Calculated properties

Ni2Sn in P63/mmc (at 10 GPa) was studied in vdW-DF-cx, where its DOS within ~0.2 eV of EF equals 0.590 states/eV per atom.
Pt5W2Ta3 in P4/mmm, tetragonal (-2.25% biaxial strain in the (001) plane, other dimensions held) was studied in PBE+rVV10L, where its DOS within ~0.2 eV of EF equals 0.681 states/eV per atom, its strain energy equals 33.65 meV/atom and its average in-plane stress (σxx + σyy)/2 (tensile > 0) equals -15.66 GPa.
Within GGA-PBE, an isolated sheet of ReMo2WS8 (-2.4% biaxial strain in its plane) is found to have a DOS within ~0.2 eV of EF of 0.450 states/eV per atom, a strain energy of 13.66 meV/atom and an avg. in-plane σ2D (tension > 0) of -3.029 N/m.
Within GGA-PBE, SnGe in I-4m2 (-0.5% biaxial strain in the (110) plane) is found to have a DOS within ~0.2 eV of EF of 0.453 states/eV per atom, a Fermi velocity averaged over the Fermi surface of 12.24 10⁵ m/s, a strain energy of 0.538 meV/atom and an average in-plane stress (σxx + σyy)/2 (tensile > 0) of -0.597 GPa.